Calculated properties

carbon nitride imide (HC2N3), (110) surface, 11.6 Å thick | PET-MAD-S 1.6 (machine-learned potential) | surface energy: 0.37 J/m2
InPt2La2 (P4/mbm) | DFT (PBEsol) | formation energy: -1.03 eV/atom
URb2O4 (100) surface (I4/mmm), 4.3 Å thick | DFT (PBEsol) | ionization potential: 3.87 eV
Al3Zn4AuSr2 (P-4m2) | sX-LDA | density of states within about 0.4 eV of the Fermi level: 0.400 states/eV per atom
Ni3Pt2Co2 (101) surface (I4/mmm), 7.8 Å thick | DFT (PBEsol) | theoretical band gap: 0.00 eV
V2Se3 (Cm), Mn_V (site 2 of 3), 1-in-12 replacement | vdW-DF2 (remark: doubtful: it includes the strain energy of another functional's geometry) | substitution energy: -1.61 eV
Al2Sc2GaN5 (C2/m) | DFT (r2SCAN) | volume: 9.8 Å³/atom
VNbTi2O8 (100) surface (Imm2), 9.8 Å thick | DFT (PBEsol) | work function: 4.82 eV
AlInSc2N4 (110) surface (P4mm), 4.5 Å thick | HISS | ionization potential: 4.67 eV
In5CoHf (P4/mmm), Al_In (12-fold site), 1-in-20 replacement | DFT (PBEsol) | substitution energy: -0.15 eV
PtZrHfTe6 (P3m1), neutral v_Te (site 3 of 6), 36 atoms per supercell, pure elements as reference | DFT (r2SCAN) (remark: doubtful: it includes the strain energy of another functional's geometry) | formation energy: 3.39 eV
YCo2BGe, (100) film, about 7 Å thick (on the ordered crystal's own axes), with Cu for the outermost Co | hybrid DFT (HSE06) | theoretical band gap: 0.00 eV
SrMgZn2 (R-3m), (11-20) surface, 4.6 Å film | DFT (PBEsol) | mean distance to the nearest neighbour: 2.760 Å | distance between the film's outermost nuclei: 2.826 Å | shortest distance between two atoms: 2.576 Å
Nb3Ti4 (I4/mmm) | DFT (PBEsol) | lowest optical phonon at the zone centre (negative if imaginary): 56.22 cm⁻¹
PdN2O6 (P2_1/c), 2D sheet, number of layers: 1 | rVV10 | cleavage energy: 0.36 J/m2
CdZn3Hg2S2Se4 (P1) | PET-OMat-S+D3(BJ) (machine-learned potential) | bulk modulus: 58 GPa
Zr4AsSe5 (C2/m) | DFT (r2SCAN) | density of states within about 0.4 eV of the Fermi level: 0.378 states/eV per atom
NbTi3N (Pm-3m), neutral Nb_i, 35 atoms per supercell, pure elements as reference | r2SCAN+D3(BJ)+SOC | formation energy: 4.96 eV
CdBeSi2P4 (I-4) | DFT (PBEsol) | elastic constant C33: 139.3 GPa | elastic constant C44: 66.55 GPa | highest zone-centre vibration of the computed cell: 527.9 cm⁻¹ | Poisson's ratio (Hill average): 0.256 | longitudinal speed of sound in a polycrystal: 6.884 km/s | transverse speed of sound in a polycrystal: 3.944 km/s
Pb4SSeTe2 (Pm) | DFT (PBEsol) | theoretical gap between filled and empty levels: 0.029 eV
HgCdS2, (100)-oriented film, around 10 Å thick, {110} surface in the parent cubic setting | TASK | electron affinity: 4.03 eV
CoFe7 (Pmmm) | DFT (PBEsol) | lattice constant a: 2.790 Å | lattice constant b: 3.949 Å | lattice constant c: 7.924 Å
NiTe (R3m), 2D sheet, N = 2 layers | r2SCAN+D3(BJ) | cleavage energy: 0.64 J/m2
MgAg4Al2 (R-3m), In substituting for Mg, 1 in 4 | PET-OMAD-S (machine-learned potential) | substitution energy: 0.85 eV
Y3PdIn2Al3 (P31m), neutral Pd-on-Y antisite, 27-atom cell, from the pure elements | r2SCAN+rVV10 | formation energy: 2.23 eV
SnPd5Se2 (I4/mmm) | BEEF-vdW | volume: 19.5 Å³/atom
Co5RuWNb (Pmm2), neutral W_Ru, 32 atoms per supercell, pure elements as reference | DFT (r2SCAN) | formation energy: 0.89 eV
Pd2W (I4/mmm) | DFT (r2SCAN) | density of states within about 0.4 eV of the Fermi level: 0.690 states/eV per atom
NbNiGe2 (P4/nmm), neutral v_Ge (4-fold site), 32 atoms per supercell, pure elements as reference | DFT (PBEsol) | formation energy: 2.86 eV
KHI2 (I4/mcm), (100) surface, 7.9 Å film | vdW-DF3-opt1 | ionization potential: 6.51 eV
PdBaP (P2_13), neutral Pd_P, 24 atoms per supercell, pure elements as reference | hybrid DFT (HSE06) (remark: doubtful: it includes the strain energy of another functional's geometry) | formation energy: 1.66 eV
Al7GaLa2 (P4mm), neutral v_Al (site 3 of 5), supercell of 30 atoms | hybrid DFT (HSE06) (remark: doubtful: the average over energy may be far from the value at the Fermi level itself, and can even change the other way) | density of states within about 0.4 eV of the Fermi level: 0.377 states/eV per atom